DFT results

DFT-r2SCAN run on ferroelectric LiTaO3 (R3c), Au on Li's site finished: Bader charge of the Au atom in charge state +4 = 1.70 e, Bader charge of the Au atom in charge state +3 = 1.44 e, Bader charge of the Au atom in charge state 0 = 0.53 e
DFT-r2SCAN run on rhombohedral barium metatitanate (R3m), Au at the Ba position (AuBa) finished: Bader charge of the Au atom in charge state +3 = 1.48 e, Bader charge of the Au atom in charge state +2 = 1.30 e, Bader charge of the Au atom in charge state +1 = 1.11 e, Bader charge of the Au atom in charge state -1 = 0.56 e